First-principles data

crystal & case & functional & remark & distance from the attacked Zr to the leaving O [Å] & distance from the attacked Zr to the molecule's S [Å] & distance from the molecule's S to the transferred H [Å] & distance from the leaving O to the transferred H [Å] \\
\hline
amorphous ZrO2 & reaction Zr-O + H2S → Zr-SH + H-O of one molecule with one Zr-O bond, at one 2.13 Å bond picked as typical, with the attacked Zr bonded to 7 O, and the leaving O to 3 Zr at angles of 123° and 127° to the bond, in the product & r2SCAN+rVV10 & a learned potential made the glass; other bonds change too; the molecule splits at another bond first; the attacked bond doesn't fully break & 2.20 & 2.84 & 3.39 & 1.01 \\